Computed values

crystal & space group & system & method & remark & result \\
\hline
SrRuP & P4/nmm, tetragonal & - & r²SCAN & - & density of states within about 0.2 eV of the Fermi level 0.534 states/eV per atom \\
Hf5Ru4Ni & P4/mmm & (101) surface, 12.5 Å film & GGA-PBEsol & doubtful: the cells may differ in a second way, such as a distortion that only some of them made, so their differences needn't come from the stated change & density of states within about 0.2 eV of the Fermi level 0.686 states/eV per atom \\
PdSeS & P3m1, trigonal & - & r²SCAN-L & - & density of states within about 0.2 eV of the Fermi level 0.358 states/eV per atom; mean Fermi velocity 4.506 10⁵ m/s \\
Sr3MgIn2 & - & (110) film, about 9 Å thick, with Cd for the outermost In & SOGGA & doubtful & density of states within about 0.2 eV of the Fermi level 0.918 states/eV per atom \\
Au$_3$Ag(11$\bar{2}$0) surface & P$\bar{6}$m2, hexagonal & thickness t = 7.1 Å & r²SCAN & doubtful & density of states within about 0.2 eV of the Fermi level 0.387 states/eV per atom \\
Y$_3$PdAg$_2$(110) surface & P4/mmm, tetragonal & thickness t = 7.5 Å & optB88-vdW & - & density of states within about 0.2 eV of the Fermi level 0.896 states/eV per atom \\
ordered ZrIn$_{0.5}$Al$_{0.5}$(110) surface & Pmmm, orthorhombic & thickness t = 10.0 Å & HSE & - & density of states within about 0.2 eV of the Fermi level 0.589 states/eV per atom \\
Y2SbTe & R-3m & (11-20) surface, 8.6 Å film & HSE & - & density of states within about 0.2 eV of the Fermi level 0.430 states/eV per atom \\
LaSc$_5$Zn$_4$ & - & slab cut parallel to the (101) plane, ca. 10 Å thick, in the ordered crystal's own setting, outermost Sc sites occupied by Zr & HISS & - & density of states within about 0.2 eV of the Fermi level 0.555 states/eV per atom \\
Sc3Zr & P63/mmc & - & GGA-PBEsol & - & density of states within about 0.2 eV of the Fermi level 1.811 states/eV per atom \\
Zr2BN & Cmcm & - & r²SCAN+SOC & - & density of states within about 0.2 eV of the Fermi level 0.279 states/eV per atom \\
NaTiS$_2$ & - & slab cut parallel to the (11$\bar{2}$0) plane, ~10 Å thick, outermost Na replaced by K & r²SCAN & - & density of states within about 0.2 eV of the Fermi level 0.369 states/eV per atom \\
Ag$_2$GaAl$_6$(100) surface & C2/m, monoclinic & thickness t = 16.9 Å & r²SCAN & - & density of states within about 0.2 eV of the Fermi level 0.419 states/eV per atom \\
Ca$_2$Zn$_3$(100) surface & Immm, orthorhombic & thickness t = 4.4 Å & BLYP & doubtful & density of states within about 0.2 eV of the Fermi level 0.805 states/eV per atom \\
Ag2CuAl & P4mm & - & GGA-PBEsol & - & density of states within about 0.2 eV of the Fermi level 0.253 states/eV per atom; mean Fermi velocity 10.39 10⁵ m/s; shear modulus (Hill average) 37.21 GPa; Young's modulus (Hill average) 101.5 GPa; elastic constant C11 150.6 GPa; elastic constant C12 110.3 GPa \\
Ti5WGe2Si2 & Cmmm & - & optB88-vdW & - & density of states within about 0.2 eV of the Fermi level 0.764 states/eV per atom \\